At the HSE06 on r2SCAN geometries level, a Zn atom (bonded to 4 O; 3.32 Å from the defect) at interstitial H (charge -1; as a hydroxyl; nearest metals Zn at 2.7 Å, In at 2.7 Å, Zn at 2.8 Å, Zn at 3.1 Å and Zn at 3.1 Å) in amorphous In-Zn oxide (In:Zn = 1:2) (remark: such values missed their lab check; a learned potential made the glass; it may ionize in a larger cell; metals trap two of the electrons, and in HSE06 such forms are almost never as stable as charge +1; includes a lasting rearrangement of the glass; the sign means little, as η is near 1) shows a ⁶⁷Zn C_Q of -10.7 MHz.
At the DFT (r2SCAN) level, a Zn atom (bonded to 4 O; 3.42 Å from the defect) at interstitial H (charge -1; as a hydroxyl; nearest metals Zn at 2.3 Å, In at 2.5 Å, In at 2.7 Å, In at 2.8 Å and In at 2.9 Å) in a-InZnO (In:Zn = 2:1) (remark: such values missed their lab check; a learned potential made the glass; it may ionize in a larger cell; metals trap two of the electrons, and in HSE06 such forms are almost never as stable as charge +1) shows a ⁶⁷Zn C_Q of 24.8 MHz and an asymmetry parameter of the nuclear quadrupole interaction of 0.59.
According to DFT (r2SCAN), a Zn atom (bonded to 4 O at 1.88 to 2.03 Å) in amorphous oxide with a metal composition of In:Ga:Zn = 2:1:3 (quenched, defect-free, sample ID 6) (remark: such values missed their lab check; a learned potential made the glass) has a ⁶⁷Zn C_Q of 21.6 MHz and an asymmetry parameter of the nuclear quadrupole interaction of 0.74.
At the HSE06 on r2SCAN geometries level, a Zn atom (bonded to 5 O; to 4 O without the defect; 2.55 Å from the defect) at interstitial H (charge -1; as a hydroxyl; nearest metals Zn at 2.3 Å, Zn at 2.5 Å, Zn at 2.5 Å, Zn at 2.6 Å and Zn at 2.9 Å) in amorphous oxide with a metal composition of In:Ga:Zn = 1:1:4 (remark: such values missed their lab check; a learned potential made the glass; metals trap two of the electrons, and in HSE06 such forms are almost never as stable as charge +1; includes a lasting rearrangement of the glass) shows a ⁶⁷Zn C_Q of 18.7 MHz.
At the DFT (r2SCAN) level, a Zn atom (bonded to 3 O; to 4 O without the defect; 2.59 Å from the defect) at an O vacancy (charge 0; the missing O was bonded to 2 Ga and 1 Zn; nearest metals Ga at 1.6 Å, Ga at 1.7 Å, Zn at 2.6 Å, Ga at 3.0 Å and Ga at 3.3 Å) in a-GaZnO (Ga:Zn = 5:1) (remark: such values missed their lab check; a learned potential made the glass) shows a ⁶⁷Zn C_Q of 42.3 MHz and an asymmetry parameter of the nuclear quadrupole interaction of 0.77.
At the DFT (r2SCAN) level, a Zn atom (bonded to 4 O; 2.30 Å from the defect) at an O vacancy with one H 3.3 Å away (charge -1; as H on metal; the missing O was bonded to 2 In and 2 Zn; the metals nearest to the vacant site are In at 1.6 Å, Zn at 1.8 Å, Zn at 2.0 Å, Zn at 2.3 Å and Zn at 3.6 Å) in amorphous In-Ga-Zn oxide (In:Ga:Zn = 5:1:6) (remark: such values missed their lab check; a learned potential made the glass; it may ionize in a larger cell; metals trap two of the electrons, and in HSE06 such forms are almost never as stable as charge +1; the sign means little, as η is near 1) shows a ⁶⁷Zn C_Q of 26.1 MHz and an asymmetry parameter of the nuclear quadrupole interaction of 0.95.
According to HSE06 on r2SCAN geometries, a Zn atom (bonded to 5 O; 3.58 Å from the defect) at an O vacancy holding one H (charge +1; as H on metal; the missing O was bonded to 1 Ga and 3 Zn; nearest metals Ga at 1.8 Å, Zn at 2.3 Å, Zn at 2.4 Å, Zn at 2.5 Å and Zn at 3.6 Å) in a-GaZnO (Ga:Zn = 1:2) (remark: such values missed their lab check; a learned potential made the glass) has a ⁶⁷Zn C_Q of 13.8 MHz.
At the DFT (r2SCAN) level, a Zn atom (bonded to 4 O; 2.87 Å from the defect) at an O vacancy holding two H (charge 0; as two H on metals; the missing O was bonded to 4 Zn; nearest metals Zn at 1.6 Å, Zn at 2.1 Å, Zn at 2.1 Å, Zn at 2.7 Å and Zn at 3.5 Å) in a-GaZnO (Ga:Zn = 1:5) (remark: such values missed their lab check; a learned potential made the glass; includes a lasting rearrangement of the glass) shows a ⁶⁷Zn C_Q of 17.2 MHz and an asymmetry parameter of the nuclear quadrupole interaction of 0.45.
According to HSE06 on r2SCAN geometries, a Zn atom (bonded to 4 O; 2.44 Å from the defect) at interstitial H (charge +1; as a hydroxyl; nearest metals Zn at 2.4 Å, Zn at 2.5 Å, Ga at 2.6 Å, Zn at 2.7 Å and Ga at 3.0 Å) in a-GaZnO (Ga:Zn = 2:1) (remark: such values missed their lab check; a learned potential made the glass; includes a lasting rearrangement of the glass) has a ⁶⁷Zn C_Q of 23.6 MHz.
At the LAK on r2SCAN geometries level, a Zn atom (bonded to 4 O; 3.80 Å from the defect) at an O vacancy (charge +2; the missing O was bonded to 3 Ga; nearest metals Ga at 1.8 Å, Ga at 1.8 Å, Ga at 2.3 Å, Zn at 3.3 Å and Zn at 3.4 Å) in amorphous Ga-Zn oxide (Ga:Zn = 1:1) (remark: such values missed their lab check; a learned potential made the glass; includes a lasting rearrangement of the glass) shows a ⁶⁷Zn C_Q of 12.6 MHz.
According to LAK on r2SCAN geometries, a Zn atom (bonded to 4 O; 2.56 Å from the defect) at interstitial H (charge -1; as a hydroxyl; nearest metals Ga at 2.3 Å, Zn at 2.3 Å, Zn at 2.6 Å, Zn at 2.7 Å and Zn at 2.8 Å) in amorphous oxide with a metal composition of In:Ga:Zn = 1:3:6 (remark: such values missed their lab check; a learned potential made the glass; metals trap two of the electrons, and in HSE06 such forms are almost never as stable as charge +1) has a ⁶⁷Zn C_Q of -20.5 MHz.
According to HSE06 on r2SCAN geometries, a Zn atom (bonded to 4 O; 3.62 Å from the defect) at interstitial H (charge -1; as a hydroxyl; nearest metals In at 2.5 Å, In at 2.7 Å, In at 2.8 Å, In at 2.8 Å and In at 3.1 Å) in a-InZnO (In:Zn = 1:1) (remark: such values missed their lab check; a learned potential made the glass; it may ionize in a larger cell; metals trap two of the electrons, and in HSE06 such forms are almost never as stable as charge +1) has a ⁶⁷Zn C_Q of 22.5 MHz.
At the HSE06 on r2SCAN geometries level, a Zn atom (bonded to 4 O; 3.90 Å from the defect) at interstitial H (charge +1; as a hydroxyl; nearest metals Zn at 2.6 Å, In at 2.6 Å, Ga at 2.6 Å, In at 2.7 Å and Zn at 2.8 Å) in a-InGaZnO$_{4}$ (remark: such values missed their lab check; a learned potential made the glass; includes a lasting rearrangement of the glass; the sign means little, as η is near 1) shows a ⁶⁷Zn C_Q of 25.5 MHz.
According to DFT (r2SCAN), a Zn atom (bonded to 4 O at 1.95 to 2.03 Å) in a-InZnO (In:Zn = 1:5) (quenched, defect-free, sample ID 6) (remark: such values missed their lab check; a learned potential made the glass) has a ⁶⁷Zn C_Q of 13.7 MHz and an asymmetry parameter of the nuclear quadrupole interaction of 0.66.
At the HSE06 on r2SCAN geometries level, a Zn atom (bonded to 4 O at 1.91 to 2.08 Å) in amorphous oxide with a metal composition of In:Ga:Zn = 1:4:1 (quenched, defect-free, sample ID 7) (remark: such values missed their lab check; a learned potential made the glass) shows a ⁶⁷Zn C_Q of 49.5 MHz.
According to DFT (r2SCAN), a Zn atom (bonded to 4 O; 2.86 Å from the defect) at an O vacancy holding two H (charge +2; as one H on metal and a hydroxyl; the missing O was bonded to 1 Ga and 3 Zn; nearest metals Zn at 1.8 Å, Zn at 1.9 Å, Ga at 2.2 Å, Zn at 2.9 Å and Ga at 3.3 Å) in amorphous oxide with a metal composition of In:Ga:Zn = 1:3:2 (remark: such values missed their lab check; a learned potential made the glass) has a ⁶⁷Zn C_Q of 15.5 MHz and an asymmetry parameter of the nuclear quadrupole interaction of 0.72.
At the HSE06 on r2SCAN geometries level, a Zn atom (bonded to 4 O; 3.88 Å from the defect) at interstitial H (charge +1; as a hydroxyl; nearest metals Zn at 2.4 Å, Zn at 2.4 Å, Zn at 2.5 Å, Zn at 2.5 Å and In at 3.0 Å) in a-InZnO (In:Zn = 1:3) (remark: such values missed their lab check; a learned potential made the glass; includes a lasting rearrangement of the glass) shows a ⁶⁷Zn C_Q of -20.3 MHz.
According to LAK on r2SCAN geometries, a Zn atom (neighbours O at 2.02, 2.06, 2.08 and 2.18 Å; H at 1.69 Å; nearest metal In at 3.21 Å; 1.69 Å from the defect) at an O vacancy holding one H (charge -1; as H on metal; the missing O was bonded to 1 In, 1 Ga and 1 Zn; nearest metals In at 1.8 Å, Zn at 2.1 Å, Ga at 2.3 Å, In at 3.2 Å and In at 3.3 Å) in amorphous In-Ga-Zn oxide (In:Ga:Zn = 2:3:1) (remark: such values missed their lab check; a learned potential made the glass; it may ionize in a larger cell; metals trap two of the electrons, and in HSE06 such forms are almost never as stable as charge +1; includes a lasting rearrangement of the glass; the sign means little, as η is near 1) has a ⁶⁷Zn C_Q of 18.1 MHz and an asymmetry parameter of the nuclear quadrupole interaction of 0.99.
At the HSE06 on r2SCAN geometries level, a Zn atom (bonded to 4 O; 2.59 Å from the defect) at interstitial H (charge -1; as a hydroxyl; nearest metals Ga at 2.4 Å, Zn at 2.6 Å, In at 3.0 Å, Ga at 3.1 Å and Ga at 3.5 Å) in amorphous oxide with a metal composition of In:Ga:Zn = 1:2:1 (remark: such values missed their lab check; a learned potential made the glass; it may ionize in a larger cell; metals trap two of the electrons, and in HSE06 such forms are almost never as stable as charge +1) shows a ⁶⁷Zn C_Q of -28.5 MHz.
According to HSE06 on r2SCAN geometries, a Zn atom (bonded to 4 O; to 5 O without the defect; 2.55 Å from the defect) at interstitial H (charge -1; as a hydroxyl; nearest metals Zn at 2.5 Å, In at 2.7 Å, In at 2.9 Å, In at 2.9 Å and In at 3.1 Å) in a-InZnO (In:Zn = 5:1) (remark: such values missed their lab check; a learned potential made the glass; it may ionize in a larger cell; metals trap two of the electrons, and in HSE06 such forms are almost never as stable as charge +1; includes a lasting rearrangement of the glass) has a ⁶⁷Zn C_Q of -22.5 MHz.